First-principles data

clean (111) surface of copper, Sb atom (in H2Sb; bonded to 2 H, and to 3 Cu of the surface) of reacted SbH3 (split into H2Sb (on Cu) and H (on Cu)), coverage 1.14 × 10¹⁴ cm⁻² by RPBE ΔSCF on r2SCAN+rVV10 geometries (remark: its lab check passed, but had no case like this; its calibration, in a metal, may not carry over; other products may be lower) -> core-level Sb 3d5/2 binding energy (from the Fermi level, calibrated to one measured line) 528.16 eV
dissociation of [Pd(C₃H₃O₄)(H₂O)₃]⁺ into [Pd(C₃H₂O₄)(H₂O)₂], H₂O and H⁺ in water, ligand, in any protonation state: malonate by ωB97M-V/SMD//B3LYP-D4 with no outer waters and a literature proton hydration energy (remark: this method missed its lab check; the method's mean absolute error on like measurements is 4.1 log units) -> pKa at 25 °C -5.0, standard Gibbs energy of reaction at 25 °C -28.7 kJ/mol